DFT results

formula	symmetry	method	bulk modulus [GPa]	experiment
spinel ZnGa2O4	Fd-3m	PBEsol	187	bulk modulus = 233 GPa (spinel)
Bi2MgS4	Fd-3m	r²SCAN+rVV10	63	-